Calculated properties

PBEsol on HSE06 geometries run on orthorhombic Hf0.5Zr0.5O2(100) on amorphous SiO2, O vacancy with added Cl (charge -1; 0.6 Å into the orthorhombic Hf0.5Zr0.5O2 from the interface; nearest its centre are Cl at 0.0 Å, Zr at 2.4 Å and Hf at 2.5 Å) in a stack (remark: atoms' shifts narrowly missed their lab check; one small model of the interface; the alloy is an ordered stand-in) finished: defect-induced Zr 3d BE shift in the initial-state approximation (one atom, 2.4 Å from the defect center) = -0.89 eV, defect-induced Hf 4f BE shift in the initial-state approximation (one atom, 2.5 Å from the defect center) = 0.31 eV, defect-induced O 1s XPS binding energy shift in the initial-state approximation, averaged over 2 atoms located 2.7 Å from the center of the defect = -0.21 eV, defect-induced chemical shift of the oxygen 1s binding energy (initial state, one atom, lower-valued of 2 environments at 2.8 Å from the defect centre) = -0.25 eV, defect-induced initial-state O 1s binding-energy shift for one atom 2.8 Å from the defect center (higher-valued of 2 site types at that distance) = 0.02 eV, defect-induced Si 2p BE shift in the initial-state approximation (one atom, 2.8 Å from the defect center) = -0.06 eV